Simulation summary

According to r2SCAN+SOC, Zn9Hf2Sc(1 0 0) surface [C2/m] (8.4 Å film) has an electronic DOS in a window of about ±0.2 eV centered on the Fermi energy of 0.573 states/eV per atom.
According to vdW-DF2, AlZn2Ba2(0 1 0) surface [C2/m] (9.9 Å film) has an electronic DOS in a window of about ±0.2 eV centered on the Fermi energy of 0.792 states/eV per atom.
According to DFT-PBEsol, the (001) surface of Zr2Ag4Zn3 [Fmmm] (6.7 Å film) has an electronic DOS in a window of about ±0.2 eV centered on the Fermi energy of 0.785 states/eV per atom.
According to HISS, PtCoLa2Ge4(0 1 0) surface [Amm2] (10.7 Å film) has an electronic DOS in a window of about ±0.2 eV centered on the Fermi energy of 0.407 states/eV per atom.
According to SOGGA, the (110) surface of La2YNi [P4mm] (7.4 Å film) has an electronic DOS in a window of about ±0.2 eV centered on the Fermi energy of 1.363 states/eV per atom.
According to HSE12s, FeCo(1 1 0) surface [Pm-3m] (4.0 Å film) has an electronic DOS in a window of about ±0.2 eV centered on the Fermi energy of 0.191 states/eV per atom, an electron spin polarization in an energy window around EF of 7.42 % and a maximum spin magnetic moment on a single atom of 3.390 Bohr magnetons.
According to DFT-r2SCAN, a slab cut parallel to the (001) plane of AuY5Te4 (about 9 Å thick (on the ordered crystal's own axes), with Gd for the outermost Y) has an electronic DOS in a window of about ±0.2 eV centered on the Fermi energy of 0.494 states/eV per atom, an electron spin polarization in an energy window around EF of -32.25 % and a maximum spin magnetic moment on a single atom of 6.913 Bohr magnetons.
According to DFT-PBEsol, CuAsSe(1 0 0) surface [Pnma] (17.4 Å film) has an electronic DOS in a window of about ±0.2 eV centered on the Fermi energy of 0.117 states/eV per atom.